Calculated properties

- the aqueous cleavage of the Si-O bond of Si(OH)F2-OSi(OH)3 (a cluster model of SiO2) by HF with H3O⁺, 3 further explicit waters, etchant at 1 mol/L, its parts already together, associative path: ωB97M-V/C-PCM//B3LYP-D4 (remark: this method missed its lab check) G_rel of the reactant complex (RC) at 25 °C, with the infinitely separated reactants set to zero 26.5 kJ/mol, ΔG‡(TS1) vs. separated reactants (Si–F formation, 25 °C) 46.8 kJ/mol, free-energy difference at 25 °C (first intermediate, an adduct, minus separated reactants) 26.8 kJ/mol, ΔG of TS2 vs. separated reactants (H transfer, 25 °C) 43.1 kJ/mol, ΔG(separated reactants → adduct Int2) at 25 °C 37.9 kJ/mol, ΔG(TS3, Si–O cleavage) vs. separated reactants at 25 °C 40.4 kJ/mol
- alpha-quartz germanium(IV) oxide, V_O center, charge +1, spin 1/2, about C1 symmetry, nucleus: Ge with 3 O at 1.76 to 1.77 Å, with the most spin: PBEsol on HSE06 geometries (remark: this charge is never the stable one; the isotropic part lacks core polarization) isotropic hyperfine coupling A_iso of the ⁷³Ge nucleus -579 MHz, ⁷³Ge anisotropic hf coupling A_aniso (A∥ = A_iso + 2A_aniso) -19.3 MHz
- ordinary-density a-SiO2 constructed with a bond-switching algorithm, reaction Si-O + HF → Si-F + H-O of one molecule with one Si-O bond, for one 1.64 Å Si–O bond chosen for its low-energy transition state, attacked Si coordinated by 4 O, leaving O by 2 Si, Si–O–Si angle 129°: r2SCAN+rVV10 (remark: this method missed its lab check on reaction energies; the glass is a bond-switching model) Gibbs energy of reaction ΔrG (25 °C, all partial pressures 1 bar) 0.15 eV, Gibbs energy of reaction ΔrG (400 °C, all partial pressures 1 bar) 0.69 eV, Gibbs energy of reaction ΔrG (900 °C, all partial pressures 1 bar) 1.39 eV
- t-HfO2:Dy (P42/nmc) with 18.8% Dy on the cation sublattice and 4.69% charge-compensating V_O on the O sublattice, 0 GPa, Hf26Dy6O61 quasirandom supercell, single configuration: HSE (remark: not checked against measurements; the tetragonal cell is distorted, and is tetragonal only on average; nearer to cubic than to tetragonal) minimum pseudocubic lattice parameter 5.126 Å, bpc (apc ≤ bpc ≤ cpc) 5.134 Å, longest pseudocubic lattice parameter 5.158 Å
- wurtzite Ga0.75Sc0.25N with La on 16.7% of the cation sites, stress-free, one quasi-random Ga28Sc12La8N48 cell, uniform polarization reversal through the layered hexagonal structure: r2SCAN+rVV10 (remark: not checked against measurements) ferroelectric switching barrier 216.5 meV per formula unit, energy difference between the reversed and initial states at fixed dopant positions -9.0 meV per formula unit, ferroelectric polarization Ps along c, half of the total reversal 2P_s 104.9 μC/cm²
- PdSe2Tl2 (Pbam), r2SCAN-relaxed structure, c < a < b: GGA-PBEsol (remark: without dispersion, so weakly bound layers or chains may lie too far apart; it has a gap, or nearly one, in some functional, so may be no metal) ρ₀λ product along a (constant mean free path approximation) 179 ×10⁻¹⁶ Ω m², (ρ₀λ)_b, constant mean free path 101 ×10⁻¹⁶ Ω m², ρ₀λ product along c (constant mean free path approximation) 128 ×10⁻¹⁶ Ω m², ρ·λ (constant-MFP model, with ρ taken as 3/Tr σ) 129 ×10⁻¹⁶ Ω m²
- reaction Ti(CH3)2* + H* → Ti(CH3)* + CH4* on Si-terminated C54-TiSi2(111): rev-vdW-DF2 (remark: this method puts whole depositions too far uphill) reaction energy E_rxn, non-interacting separate adsorbates -0.53 eV
- second transition state in the aqueous oxidation of the Ge-Si bond of GeHF2-SiH3 (a cluster model of SiGe) by peracetic acid, 3 further explicit waters, etchant at 1 mol/L, multistep oxidation; at this point: 2 Ge-O bonds form, Ge-Si breaks, O-O breaks and 2 H transfers: B3LYP-D4/C-PCM length of the Ge–Si bond to the leaving group 2.548 Å, abs(ν_imag) 173 cm-1
- bare TiN(100) surface, surface Ti atom (bonded to 5 N, and to Pt of the adsorbate; 0.2 Å above the adsorbate-free surface's top heavy atom) beside intact adsorbed Pt(MeCp)Me3, adsorbate coverage of 0.86 per nm²: RPBE ΔSCF on r2SCAN+rVV10 geometries (remark: its lab check passed, but had no case like this; partly dissociated, with a bond stretched by over 18%) Ti 2p3/2 binding energy shift relative to the substrate peak 0.61 eV
- BaSnO3 perovskite, (110) layer biaxially strained by 0%, C2/m space group, pseudocubic a axis no longer than b: GGA-PBEsol (remark: the same calculation in r2SCAN+rVV10 missed its lab check; its symmetry isn't settled; the gap is narrow, which makes responses unsure; r2SCAN+rVV10 missed a lab check of how strain shifts anatase's soft mode) relative contribution of the soft mode to the lattice dielectric constant along a 0.28, fractional soft-mode contribution to ε_ion along b 0.13, relative weight of the soft mode in the phonon part of the permittivity (E ∥ c) 0.38
- V_O–H complex near the a-HfO2/a-In2O3 interface, a-In2O3 side of interface 1, d = 6.5 Å: HISS (remark: one site in one model; a lower structure may be missing; the passivant doesn't stay bonded at the defect; a nearby site is lower; a lower state of another sort isn't counted; its depth differs with its charge; not checked against measurements) passivation reaction energy referenced to H2 molecules, with the Fermi level at mid-gap of amorphous In2O3 (negative = exothermic) -2.71 eV
- reaction Rh(CH2CHCH2)(CO)2(g) + 5/2 chd(g) → Rh(s) + 5/2 C6H6(g) + CH3CHCH2(g) + 2 CO(g) + 2 H2(g), chd: 1,3-cyclohexadiene: ωB97M-V with measured sublimation enthalpies (remark: this method missed its lab check) ΔH(298 K) of reaction -1.07 eV